Calculated properties

Calculations on InSiTe3 (P-31m) with r²SCAN yield a single-axis r.m.s. amplitude of vibration of Si at 0 K of 5.1 pm, a single-axis r.m.s. amplitude of vibration of Si at 300 K of 11.5 pm, a single-axis r.m.s. amplitude of vibration of In at 0 K of 4.6 pm, a single-axis r.m.s. amplitude of vibration of In at 300 K of 13.7 pm, a single-axis r.m.s. amplitude of vibration of Te at 0 K of 4.2 pm and a single-axis r.m.s. amplitude of vibration of Te at 300 K of 12.1 pm.
With r²SCAN, we obtain for chalcopyrite zinc silicon diarsenide a single-axis r.m.s. amplitude of vibration of Si at 0 K of 4.8 pm, a single-axis r.m.s. amplitude of vibration of Si at 300 K of 8.2 pm, a single-axis r.m.s. amplitude of vibration of Zn at 0 K of 4.7 pm, a single-axis r.m.s. amplitude of vibration of Zn at 300 K of 10.1 pm, a single-axis r.m.s. amplitude of vibration of As at 0 K of 4.0 pm and a single-axis r.m.s. amplitude of vibration of As at 300 K of 8.3 pm.
Calculations on ordered W0.5Mo0.5Se2 (#187) with r²SCAN yield a single-axis r.m.s. amplitude of vibration of Se at 0 K of 3.6 pm, a single-axis r.m.s. amplitude of vibration of Se at 300 K of 7.5 pm, a single-axis r.m.s. amplitude of vibration of Mo at 0 K of 3.2 pm, a single-axis r.m.s. amplitude of vibration of Mo at 300 K of 6.8 pm, a single-axis r.m.s. amplitude of vibration of W at 0 K of 2.8 pm and a single-axis r.m.s. amplitude of vibration of W at 300 K of 6.6 pm.
With r²SCAN, we obtain for MgZn2S3 (#36) a single-axis r.m.s. amplitude of vibration of Mg at 0 K of 5.9 pm, a single-axis r.m.s. amplitude of vibration of Mg at 300 K of 10.7 pm, a single-axis r.m.s. amplitude of vibration of S at 0 K of 5.1 pm, a single-axis r.m.s. amplitude of vibration of S at 300 K of 9.4 pm, a single-axis r.m.s. amplitude of vibration of Zn at 0 K of 4.8 pm and a single-axis r.m.s. amplitude of vibration of Zn at 300 K of 10.5 pm.
With r²SCAN, we obtain for BeAs2 (#15) a single-axis r.m.s. amplitude of vibration of Be at 0 K of 6.6 pm, a single-axis r.m.s. amplitude of vibration of Be at 300 K of 9.0 pm, a single-axis r.m.s. amplitude of vibration of As at 0 K of 3.9 pm and a single-axis r.m.s. amplitude of vibration of As at 300 K of 7.7 pm.
With r²SCAN, we obtain for ordered Cd0.75Zn0.25S (#215) a single-axis r.m.s. amplitude of vibration of S at 0 K of 5.2 pm, a single-axis r.m.s. amplitude of vibration of S at 300 K of 10.6 pm, a single-axis r.m.s. amplitude of vibration of Zn at 0 K of 4.9 pm, a single-axis r.m.s. amplitude of vibration of Zn at 300 K of 11.6 pm, a single-axis r.m.s. amplitude of vibration of Cd at 0 K of 4.6 pm and a single-axis r.m.s. amplitude of vibration of Cd at 300 K of 12.3 pm.
With r²SCAN, we obtain for CoSb2-type rhodium diphosphide a single-axis r.m.s. amplitude of vibration of P at 0 K of 4.2 pm, a single-axis r.m.s. amplitude of vibration of P at 300 K of 5.9 pm, a single-axis r.m.s. amplitude of vibration of Rh at 0 K of 2.9 pm and a single-axis r.m.s. amplitude of vibration of Rh at 300 K of 5.0 pm.